monoclinic (P21/c) HfO2, clamped to the polar phase's (001) plane at -1% biaxial strain, in its own lowest orientation
functional: r2SCAN meta-GGA
remark: not checked against measurements
smallest pseudocubic lattice constant: 4.980 Å
intermediate pseudocubic lattice parameter: 5.194 Å
largest pseudocubic lattice parameter: 5.317 Å

tetragonal (P42/nmc) ZrO2 with Si on 6.25% of the cation sites, clamped to the polar phase's (111) plane at 0% biaxial strain, in its own lowest orientation, one quasi-random Zr30Si2O64 cell
functional: DFT (PBEsol)
remark: not checked against measurements
smallest pseudocubic lattice constant: 5.054 Å
intermediate pseudocubic lattice parameter: 5.061 Å
largest pseudocubic lattice parameter: 5.226 Å

monoclinic (P21/c) ZrO2 with La on 6.25% of the cation sites and Ta on 6.25% of the cation sites, clamped to the polar phase's (001) plane at -2% biaxial strain, in its own lowest orientation, one quasi-random Zr28La2Ta2O64 cell
functional: r2SCAN meta-GGA
remark: not checked against measurements
smallest pseudocubic lattice constant: 5.005 Å
intermediate pseudocubic lattice parameter: 5.202 Å
largest pseudocubic lattice parameter: 5.463 Å

P42/nmc Hf0.5Zr0.5O2 containing 3.12 cation% La, 3.12 cation% Y and compensating vacancies on 1.56% of O sites, relaxed lattice parameters and positions (zero stress), one Hf15Zr15LaYO63 SQS, no configurational averaging
functional: HSE06 hybrid DFT
remark: not checked against measurements; the tetragonal cell is distorted, and is tetragonal only on average
smallest pseudocubic lattice constant: 5.101 Å
intermediate pseudocubic lattice parameter: 5.109 Å
largest pseudocubic lattice parameter: 5.218 Å

(La,Ta)-codoped HfO2 in the non-polar Pbcn phase, with La on 3.12% and Ta on 3.12% of cation sites, relaxed lattice parameters and positions (zero stress), one Hf30LaTaO64 SQS, no configurational averaging
functional: r2SCAN+rVV10
remark: not checked against measurements
smallest pseudocubic lattice constant: 4.923 Å
intermediate pseudocubic lattice parameter: 5.214 Å
largest pseudocubic lattice parameter: 5.715 Å

Mg-doped tetragonal (P42/nmc) Hf0.5Zr0.5O2 with Mg on 3.12% of cation sites and compensating vacancies on 1.56% of O sites, relaxed lattice parameters and positions (zero stress), one Zr16Hf15MgO63 SQS, no configurational averaging
functional: DFT (PBEsol)
remark: not checked against measurements
smallest pseudocubic lattice constant: 5.058 Å
intermediate pseudocubic lattice parameter: 5.058 Å
largest pseudocubic lattice parameter: 5.159 Å

antipolar Pbca HfO2 co-doped with 12.5% Y and 6.25% Ce on the cation sublattice and charge-compensated by 3.12% vacancies on the O sublattice, relaxed lattice parameters and positions (zero stress), one Hf26Y4Ce2O62 SQS, no configurational averaging
functional: r2SCAN+rVV10
smallest pseudocubic lattice constant: 5.094 Å
intermediate pseudocubic lattice parameter: 5.118 Å
largest pseudocubic lattice parameter: 5.224 Å

Gd-doped tetragonal (P42/nmc) ZrO2 with Gd on 12.5% of cation sites and compensating vacancies on 3.12% of O sites, εxx = εyy = 0% referred to the polar phase's (111) plane, this phase's own lowest-energy orientation, one SQS realization, Zr28Gd4O62
functional: r2SCAN+rVV10
remark: not checked against measurements; the tetragonal cell is distorted, and is tetragonal only on average
smallest pseudocubic lattice constant: 5.158 Å
intermediate pseudocubic lattice parameter: 5.164 Å
largest pseudocubic lattice parameter: 5.166 Å